Computed values

Crystal  Space group  Theory  Average volume per atom [Å³/atom]
HfZr3Ni6  Cm  hybrid DFT (HSE06)  15.1
Ca2Pd2CuGe3  Pm  DFT (r2SCAN)  19.3
Cd8S5SeTe2  Pmm2  DFT-PBEsol  27.4
Li2HgHF6  C2/m  DFT (r2SCAN)  10.7
LiCrBr4  P2/m  r²SCAN+rVV10  24.3
Ta2SbO7F  Cmmm  SevenNet-0+D3(BJ) (machine-learned potential)  12.3
LaFe2Si  R-3m  DFT-PBEsol  17.7
CaCo2Si2N  I4/mmm  r²SCAN+rVV10  13.4
AgNi3PdSn  R3m  GAM  14.9
La4Co2SiGe3  Cm  DFT-PBEsol  22.1
CaPdAl2Si  Fmm2  DFT-PBEsol  18.2
Zr3HfTi2Pd6  Cmmm  PET-MAD-S 1.6 (machine-learned potential)  17.5